HfZrO4 (Pc), Ga on Hf's site next to a vacancy of O, polar orthorhombic phase, Hf and Zr in alternate (001) planes, charge -2, spin 1/2, on the O site with 2 Hf and 1 Zr at a mean 2.11 Å, about C1 symmetry, nucleus: Zr with 7 O at 2.05 to 2.30 Å, with the most spin; HSE (remark: not checked against measurements); ⁹¹Zr quadrupole coupling constant CQ: 25.0 MHz; EFG asymmetry parameter η: 0.78
monoclinic zirconium(IV) oxide, Sc_Zr–Va_O center, charge +2, spin 1/2, on the O site with 3 Zr at a mean 2.09 Å, about C1 symmetry, nucleus: Zr with 7 O at 2.03 to 2.27 Å, 2.22 Å from the atom with the most spin; PBEsol on HSE06 geometries (remark: the sign means little, as η is near 1); ⁹¹Zr quadrupole coupling constant CQ: 19.0 MHz